Computed values

At the GGA-PBEsol level, GeSn4S2Te3 (space group I4/mmm) shows a volume of 27 Å³/atom.

At the GAM level, Ba2 Cd1 N1 Ru1 (space group P4/mmm, tetragonal) (on the lattice of Ba2RuZnN) shows a calculated E_gap of 0.0 eV.

According to DFT-LDA, In1 Ni3 (space group Pm-3m, cubic) (+1.8% shear strain between [110] and [001]) has a DOS near EF (about ±0.2 eV) of 1.076 states/eV per atom, an average electron speed at the Fermi level of 2.283 10⁵ m/s, an electron spin polarization in an energy window around EF of -41.48 %, a highest spin moment of any atom of 0.208 μB, a strain energy per atom of 1.376 meV/atom and a shearing stress of 1.999 GPa.

According to HSE06+D3(BJ), Mo3 Nb1 S7 Se1 (space group Cm, monoclinic) has a calculated E_gap of 0.0 eV.